Calculated properties

1. C on O's site with added H near the interface of amorphous SiO2 on amorphous InGaZnO4 (model 2), 1.9 Å into the amorphous InGaZnO4 from interface 1: HSE (remark: one site in one model; a metastable level; the glass itself may hold the carrier; its depth differs with its charge; this method missed its lab check) Et − Ev (0/-1), a-InGaZnO4 2.11 eV
2. clean m-HfO2(-111), surface O atom (bonded to 3 Hf, and to W of the adsorbate; 0.8 Å below the adsorbate-free surface's top heavy atom) beside the adsorbed product of the step WF6 → WF5* + F*, coverage 0.76 per nm²: r2SCAN on r2SCAN+rVV10 geometries (remark: the product may have lower forms) ground-state Bader charge of O -1.25 e, net Bader charge of the core-ionized oxygen atom, core-hole charge included -0.79 e
3. c-SrTiO3:Zr (Pm-3m) with Zr_Ti on 12.5% of Ti sites, 2.1×10²¹ cm⁻³, periodic array of neutral dopants, at the undoped r2SCAN lattice, no spin-orbit coupling: r²SCAN (remark: the same calculation in HSE06 missed its lab check; forms that distort the whole host were lower) calculated Eg(doped) − Eg(undoped), taken between host-like band edges 0.108 eV
4. amorphous In-Ga-Zn oxide (In:Ga:Zn = 3:2:1), In atom (bonded to 6 O; 2.56 Å from the defect) at interstitial H (charge -1; as a hydroxyl; nearest metals In at 2.6 Å, In at 2.6 Å, Ga at 2.7 Å, In at 2.7 Å and Ga at 3.0 Å): LAK on r2SCAN geometries (remark: such values missed their lab check, which had only other elements; a learned potential made the glass; it may ionize in a larger cell; metals trap two of the electrons, and in HSE06 such forms are almost never as stable as charge +1) ¹¹⁵In quadrupolar coupling constant C_Q -140 MHz
5. CHCCHCC* decomposition to CCCHCC* + H* on ScSi(010): non-spin-polarized r2SCAN+rVV10//rev-vdW-DF2 in VASP (remark: the same calculation in rev-vdW-DF2 missed its lab check; these minima needn't be the lowest) forward activation energy from the local minimum immediately preceding the transition state 0.990 eV, reverse activation energy relative to the adjacent product-side local minimum 0.194 eV
6. formation of AlCl* and Cl* from AlCl2* on the Al/Co-terminated CoAl(110) slab with P preadsorbed at an areal density of 5.5 nm⁻², 0.91 nm² cell: r2SCAN+rVV10//rev-vdW-DF2 (remark: the same calculation in rev-vdW-DF2 missed its lab check on clean surfaces' barriers; the energy of spin polarization is rev-vdW-DF2's; the saddle has no imaginary mode on a rigid slab; the surface itself rearranges; the slab's lower magnetic state isn't used) reverse reaction barrier with respect to separately adsorbed products 0.26 eV
7. plasma-free ALD of Rh metal on Rh(100) by successive pulses of [RhCl(CO)2]2, O3 and H2, doses: 10 Pa for 2 s then 100 Pa for 10 s then 100 Pa for 10 s, with 5 s purges: a mean-field microkinetic model on RPBE//rev-vdW-DF2 (worse than guessing on published processes) (remark: this model missed its lab check; the model has no sink for the precursor's carbon, so any that stays limits growth; saturation is unsure, as dense layers rebuild the surface; unlimited, CVD-like growth from an endless supply of gas; the outcome rests on a by-product's vapour pressure, which is very unsure) net growth per cycle (GPC) of Rh at 400 °C 6300 atoms/nm²
8. niobium trialuminide in No. 139, D022 structure, under a constant hydrostatic pressure of 8 GPa, in tension along [100], other stresses relaxed, stress and strain counted from the hydrostatic state: r²SCAN bond distance r_Nb–Al (bond with the largest elongation, ε_tensile = 12.5%) 2.992 Å
9. ligand redistribution WH3Br2(g) + SiH4(g) → WH4Br(g) + SiH3Br(g): transition-state theory with Eckart tunneling on ωB97M-V//ωB97X-D3(BJ) (remark: not checked against measurements; strong spin-orbit coupling is left out) log10(k∞/cm³ molecule⁻¹ s⁻¹) at 100 °C -23.4, log10(k∞/cm³ molecule⁻¹ s⁻¹) at 200 °C -21.3, log10(k∞/cm³ molecule⁻¹ s⁻¹) at 300 °C -20.0, log10(k∞/cm³ molecule⁻¹ s⁻¹) at 400 °C -19.0
10. ferroelectric o-phase (Pca21) ZrO2 (001) layer between two grounded O-terminated IrO2 (100) contacts, 8 cation planes thick, rutile IrO2 strained to fit the film, single domain, polarization counted from cubic fluorite, polarized from bottom to top, with one O moved from the film's outermost layer into the electrode at the top interface, one per 80 Å², neutral cell, planes counted from the interface that the polarization points away from: r2SCAN+rVV10 (remark: not checked against measurements; an electrode reconstructed; the film didn't stay uniform, so its phase and any polarization are only the starting ones) average cation charge from Bader analysis in cation layer 7 2.67 e, average cation charge from Bader analysis in cation layer 8 2.63 e
11. Al7BN8 in No. 8, Ir incorporated on the Al sublattice, an ordered alloy, on the 4b site with 4 N neighbours at a mean 1.90 Å: HSE d_min(Ir–N), q = +3 1.80 Å, Ir dopant offset from the lattice site at q = +3 0.22 Å, d_min(Ir–N), q = +2 1.83 Å, Ir dopant offset from the lattice site at q = +2 0.27 Å, d_min(Ir–N), q = +1 1.95 Å, Ir dopant offset from the lattice site at q = +1 0.25 Å
12. oxygen atom transfer between RhCl(PF3)2 and N2O to give RhOCl(PF3)2 and N2 in the gas phase: ωB97M-V//ωB97X-D3(BJ) (remark: spin-contaminated) quantum tunnelling correction factor at 100 °C from the Eckart model for the singlet pathway's highest transition state 2.4, quantum tunnelling correction factor at 200 °C from the Eckart model for the singlet pathway's highest transition state 1.7, quantum tunnelling correction factor at 300 °C from the Eckart model for the singlet pathway's highest transition state 1.4, quantum tunnelling correction factor at 400 °C from the Eckart model for the singlet pathway's highest transition state 1.3